## NiPt₆Al in Fmmm
r2SCAN results
volume dependence of the magnetic moment, ∂ln m/∂ln V: 0.96
B: 242 GPa

## Y2CuAl3 in Cm
r2SCAN results
volume dependence of the magnetic moment, ∂ln m/∂ln V: 0.54
B: 81.3 GPa

## MgTi₂S₄ in C2/m
r2SCAN results
volume dependence of the magnetic moment, ∂ln m/∂ln V: 0.32
B: 72.8 GPa

## LaCoSb₂ in P4/nmm
r2SCAN results
volume dependence of the magnetic moment, ∂ln m/∂ln V: 1.05
B: 69.0 GPa

## Li2Ca3N6 in Pmma
r2SCAN results
volume dependence of the magnetic moment, ∂ln m/∂ln V: 4.69
B: 72.8 GPa

## Ba₆Rh₂Te in P3̄1m
r2SCAN results
volume dependence of the magnetic moment, ∂ln m/∂ln V: -0.83
B: 19.5 GPa

## CoRh₈ in I4/mmm
r2SCAN results
volume dependence of the magnetic moment, ∂ln m/∂ln V: 2.50
B: 266 GPa

## Zr₄NiRu₃ in Pmmm
r2SCAN results
volume dependence of the magnetic moment, ∂ln m/∂ln V: 1.68
B: 176 GPa

## Ba8Sr2Mg in C2/m
r2SCAN results
volume dependence of the magnetic moment, ∂ln m/∂ln V: 0.15
B: 9.4 GPa

## Sc₄Ge₂Sb in I4̄2d
r2SCAN results
volume dependence of the magnetic moment, ∂ln m/∂ln V: 0.39
B: 82.1 GPa

## TlCrTe₂ in P3̄m1
r²SCAN+rVV10 results
volume dependence of the magnetic moment, ∂ln m/∂ln V: 0.47
B: 43.6 GPa

## Ti₃VN₄ in Pm3̄m
r2SCAN results
volume dependence of the magnetic moment, ∂ln m/∂ln V: 0.93
B: 288 GPa

## Ti₄NbIn₅ in P4/mmm
r2SCAN results
volume dependence of the magnetic moment, ∂ln m/∂ln V: 4.06
B: 99.3 GPa

## Hf₄CoAg in P4/mmm
r2SCAN results
volume dependence of the magnetic moment, ∂ln m/∂ln V: 1.66
B: 124 GPa

## Y₂FePt₄Si₃ in P4̄m2
r2SCAN results
volume dependence of the magnetic moment, ∂ln m/∂ln V: 0.60
B: 164 GPa

## MnFe2Rh3 in P4/mmm
r2SCAN results
volume dependence of the magnetic moment, ∂ln m/∂ln V: 0.24
B: 198 GPa

## CaCoN₃ in Pmma
r2SCAN results
volume dependence of the magnetic moment, ∂ln m/∂ln V: 0.84
B: 64.7 GPa

## Ba₂PtGa₃ in Pmm2
r2SCAN results
volume dependence of the magnetic moment, ∂ln m/∂ln V: 1.60
B: 47.3 GPa

## V₂MnRh₃ in Cmmm
r2SCAN results
volume dependence of the magnetic moment, ∂ln m/∂ln V: 1.58
B: 201 GPa

## Nd₅Tl₃ in I4/mcm
r2SCAN results
remark: 4f moments left out
volume dependence of the magnetic moment, ∂ln m/∂ln V: 5.19
B: 47.0 GPa

## HfTi₄Ir in C2/m
r2SCAN results
volume dependence of the magnetic moment, ∂ln m/∂ln V: 2.55
B: 141 GPa

## CrV₃S₈ in P6̄m2
r²SCAN+rVV10 results
volume dependence of the magnetic moment, ∂ln m/∂ln V: 0.72
B: 33.1 GPa

## La₂Zn₃Si in Fmmm
r2SCAN results
volume dependence of the magnetic moment, ∂ln m/∂ln V: 1.96
B: 66.0 GPa

## Ag₃F₄ in P6₃/m
r2SCAN results
volume dependence of the magnetic moment, ∂ln m/∂ln V: 0.10
B: 65.9 GPa

## CePd₂Al in Pnma
r2SCAN results
volume dependence of the magnetic moment, ∂ln m/∂ln V: 0.84
B: 92.7 GPa

## GdCd₃ in P6₃/mmc
r2SCAN results
volume dependence of the magnetic moment, ∂ln m/∂ln V: 0.04
B: 60.7 GPa

## TiMo₃Fe₈ in P3m1
r2SCAN results
volume dependence of the magnetic moment, ∂ln m/∂ln V: 1.10
B: 183 GPa

## ScMnPd₆ in P4/mmm
r2SCAN results
volume dependence of the magnetic moment, ∂ln m/∂ln V: 0.23
B: 159 GPa

## Sr₂PtInO₆ in P2₁/c
r2SCAN results
volume dependence of the magnetic moment, ∂ln m/∂ln V: 0.38
B: 155 GPa

## BiIrO4 in C2/c
r2SCAN results
volume dependence of the magnetic moment, ∂ln m/∂ln V: 0.48
B: 96.0 GPa

## La₂MgBi in P4/mmm
r²SCAN+rVV10 results
volume dependence of the magnetic moment, ∂ln m/∂ln V: 0.40
B: 45.4 GPa

## MgRh₅ in Cm
r2SCAN results
volume dependence of the magnetic moment, ∂ln m/∂ln V: 14.9
B: 217 GPa